Computed values

Formula; Space group; System; Theory; Bader charge of Rh [e]; Magnetic moment of Rh [μB]; Relaxation volume [Å³]; Shortest Rh-Ni distance [Å]; Shortest Rh-Si distance [Å]
Ni2Si; Pnma; Rh on Si's site; r²SCAN; -0.37; 0; 5.1; 2.43; 2.63